strontium calcium gold nitride SrCa₂AuN (P4/mmm, No. 123)
functional: r2SCAN
average atomic basin volume of strontium from Bader analysis: 19.8 Å^3
average atomic basin volume of calcium from Bader analysis: 15.3 Å^3
average atomic basin volume of gold from Bader analysis: 49.0 Å^3
average atomic basin volume of nitrogen from Bader analysis: 20.3 Å^3

nickel silicide Ni₂Si (P6̄2m, No. 189)
functional: r2SCAN
average atomic basin volume of nickel from Bader analysis: 10.8 Å^3
average atomic basin volume of silicon from Bader analysis: 10.5 Å^3

NaGaSiS₄ (Cmcm, No. 63)
functional: r2SCAN
average atomic basin volume of sodium from Bader analysis: 9.4 Å^3
average atomic basin volume of gallium from Bader analysis: 12.7 Å^3
average atomic basin volume of silicon from Bader analysis: 5.8 Å^3
average atomic basin volume of sulfur from Bader analysis: 32.0 Å^3

strontium yttrium tin sulfide Sr₂Y₂Sn₂S (I4/mmm, No. 139)
functional: r2SCAN
average atomic basin volume of strontium from Bader analysis: 24.1 Å^3
average atomic basin volume of yttrium from Bader analysis: 17.4 Å^3
average atomic basin volume of tin from Bader analysis: 60.0 Å^3
average atomic basin volume of sulfur from Bader analysis: 26.2 Å^3

niobium palladium germanide NbPd₂Ge₃ (Pmc2₁, No. 26)
functional: r2SCAN
average atomic basin volume of niobium from Bader analysis: 14.4 Å^3
average atomic basin volume of palladium from Bader analysis: 17.4 Å^3
average atomic basin volume of germanium from Bader analysis: 16.4 Å^3

intermetallic CuAgAl₂ (P4/mmm, No. 123)
functional: r2SCAN
average atomic basin volume of copper from Bader analysis: 17.4 Å^3
average atomic basin volume of silver from Bader analysis: 19.3 Å^3
average atomic basin volume of aluminum from Bader analysis: 11.2 Å^3

yttrium rhodium zinc boride Y₂Rh₅ZnB₂ (P4/mbm, No. 127)
functional: r2SCAN
average atomic basin volume of yttrium from Bader analysis: 12.9 Å^3
average atomic basin volume of rhodium from Bader analysis: 17.3 Å^3
average atomic basin volume of zinc from Bader analysis: 12.9 Å^3
average atomic basin volume of boron from Bader analysis: 7.9 Å^3

intermetallic Mg₁₂InGa₃ (P4/mmm, No. 123)
functional: r2SCAN
average atomic basin volume of magnesium from Bader analysis: 10.2 Å^3
average atomic basin volume of indium from Bader analysis: 53.1 Å^3
average atomic basin volume of gallium from Bader analysis: 51.4 Å^3

VMoNi2 (P4/mmm)
functional: r2SCAN
average atomic basin volume of vanadium from Bader analysis: 9.6 Å^3
average atomic basin volume of molybdenum from Bader analysis: 14.4 Å^3
average atomic basin volume of nickel from Bader analysis: 12.4 Å^3

intermetallic Co₄Ir₅ (Immm, No. 71)
functional: r2SCAN
average atomic basin volume of cobalt from Bader analysis: 9.9 Å^3
average atomic basin volume of iridium from Bader analysis: 15.2 Å^3

intermetallic Sc₅NbCo₆ (Immm, No. 71)
functional: r2SCAN
average atomic basin volume of scandium from Bader analysis: 10.6 Å^3
average atomic basin volume of niobium from Bader analysis: 15.2 Å^3
average atomic basin volume of cobalt from Bader analysis: 19.2 Å^3

intermetallic FeAl (P4/mmm, No. 123)
functional: r2SCAN
average atomic basin volume of iron from Bader analysis: 17.5 Å^3
average atomic basin volume of aluminum from Bader analysis: 7.8 Å^3

palladium copper silicide Pd₈Cu₂Si (C2/m, No. 12)
functional: r2SCAN
average atomic basin volume of palladium from Bader analysis: 15.9 Å^3
average atomic basin volume of copper from Bader analysis: 11.3 Å^3
average atomic basin volume of silicon from Bader analysis: 8.9 Å^3

intermetallic V₂MnRu₅ (I4/mmm, No. 139)
functional: r2SCAN
average atomic basin volume of vanadium from Bader analysis: 9.4 Å^3
average atomic basin volume of manganese from Bader analysis: 10.8 Å^3
average atomic basin volume of ruthenium from Bader analysis: 15.6 Å^3

Mg18In11 (Cm)
functional: r2SCAN
average atomic basin volume of magnesium from Bader analysis: 11.1 Å^3
average atomic basin volume of indium from Bader analysis: 42.1 Å^3

BaSr2As6 (Cmmm)
functional: r²SCAN+rVV10
average atomic basin volume of barium from Bader analysis: 27.8 Å^3
average atomic basin volume of strontium from Bader analysis: 19.9 Å^3
average atomic basin volume of arsenic from Bader analysis: 29.3 Å^3

InSI (P2₁/c, No. 14)
functional: r²SCAN+rVV10
average atomic basin volume of indium from Bader analysis: 18.4 Å^3
average atomic basin volume of sulfur from Bader analysis: 30.5 Å^3
average atomic basin volume of iodine from Bader analysis: 47.0 Å^3

strontium palladium silicide Sr₃Pd₃Si (C2/m, No. 12)
functional: r2SCAN
average atomic basin volume of strontium from Bader analysis: 21.3 Å^3
average atomic basin volume of palladium from Bader analysis: 32.2 Å^3
average atomic basin volume of silicon from Bader analysis: 20.0 Å^3

silver gold iodide AgAuI₆ (P1̄, No. 2)
functional: r²SCAN+rVV10
average atomic basin volume of silver from Bader analysis: 22.0 Å^3
average atomic basin volume of gold from Bader analysis: 22.8 Å^3
average atomic basin volume of iodine from Bader analysis: 41.8 Å^3

intermetallic Ba₂NiIrGa₆ (R3̄m, No. 166)
functional: r2SCAN
average atomic basin volume of barium from Bader analysis: 26.9 Å^3
average atomic basin volume of nickel from Bader analysis: 17.2 Å^3
average atomic basin volume of iridium from Bader analysis: 25.1 Å^3
average atomic basin volume of gallium from Bader analysis: 19.8 Å^3

intermetallic Y₂Fe₂Al (Immm, No. 71)
functional: r2SCAN
average atomic basin volume of yttrium from Bader analysis: 17.1 Å^3
average atomic basin volume of iron from Bader analysis: 23.4 Å^3
average atomic basin volume of aluminum from Bader analysis: 19.4 Å^3

lanthanum nickel palladium oxide La₂NiPdO₆ (P2₁/c, No. 14)
functional: r²SCAN+U
average atomic basin volume of lanthanum from Bader analysis: 17.4 Å^3
average atomic basin volume of nickel from Bader analysis: 8.2 Å^3
average atomic basin volume of palladium from Bader analysis: 10.6 Å^3
average atomic basin volume of oxygen from Bader analysis: 11.6 Å^3

intermetallic Sc₃MnAl₃Sn₂ (P6̄2m, No. 189)
functional: r2SCAN
average atomic basin volume of scandium from Bader analysis: 12.5 Å^3
average atomic basin volume of manganese from Bader analysis: 23.9 Å^3
average atomic basin volume of aluminum from Bader analysis: 15.1 Å^3
average atomic basin volume of tin from Bader analysis: 35.0 Å^3

Na₂Cr₂AsS₆ (C2/m, No. 12)
functional: r2SCAN
average atomic basin volume of sodium from Bader analysis: 9.4 Å^3
average atomic basin volume of chromium from Bader analysis: 9.6 Å^3
average atomic basin volume of arsenic from Bader analysis: 13.5 Å^3
average atomic basin volume of sulfur from Bader analysis: 27.3 Å^3

bismuth scandium selenide BiScSe₃ (P2₁/m, No. 11)
functional: r²SCAN+rVV10
average atomic basin volume of bismuth from Bader analysis: 24.0 Å^3
average atomic basin volume of scandium from Bader analysis: 10.8 Å^3
average atomic basin volume of selenium from Bader analysis: 34.0 Å^3

Mg2IrZn (Cmcm)
functional: r2SCAN
average atomic basin volume of magnesium from Bader analysis: 6.1 Å^3
average atomic basin volume of iridium from Bader analysis: 36.4 Å^3
average atomic basin volume of zinc from Bader analysis: 17.5 Å^3

Pb₂TiO(AsO₄)₂ (P2₁/c, No. 14)
functional: r2SCAN
average atomic basin volume of lead from Bader analysis: 20.6 Å^3
average atomic basin volume of titanium from Bader analysis: 7.1 Å^3
average atomic basin volume of arsenic from Bader analysis: 7.6 Å^3
average atomic basin volume of oxygen from Bader analysis: 14.0 Å^3

intermetallic Zn₄In₂Ga₅ (P1̄, No. 2)
functional: r2SCAN
average atomic basin volume of zinc from Bader analysis: 16.7 Å^3
average atomic basin volume of indium from Bader analysis: 23.1 Å^3
average atomic basin volume of gallium from Bader analysis: 18.8 Å^3

CaRh2Si2 (I4/mmm)
functional: r2SCAN
average atomic basin volume of calcium from Bader analysis: 12.8 Å^3
average atomic basin volume of rhodium from Bader analysis: 19.9 Å^3
average atomic basin volume of silicon from Bader analysis: 15.2 Å^3

gold rhodium selenide AuRhSe₄ (P2/m, No. 10)
functional: r2SCAN
average atomic basin volume of gold from Bader analysis: 22.5 Å^3
average atomic basin volume of rhodium from Bader analysis: 15.7 Å^3
average atomic basin volume of selenium from Bader analysis: 23.6 Å^3

VSbS₃ (Pnma, No. 62)
functional: r²SCAN+rVV10
average atomic basin volume of vanadium from Bader analysis: 9.7 Å^3
average atomic basin volume of antimony from Bader analysis: 21.6 Å^3
average atomic basin volume of sulfur from Bader analysis: 23.8 Å^3

magnesium zinc molybdenum oxide MgZnMoO₄ (Imma, No. 74)
functional: r²SCAN+U
average atomic basin volume of magnesium from Bader analysis: 4.5 Å^3
average atomic basin volume of zinc from Bader analysis: 10.9 Å^3
average atomic basin volume of molybdenum from Bader analysis: 10.3 Å^3
average atomic basin volume of oxygen from Bader analysis: 13.1 Å^3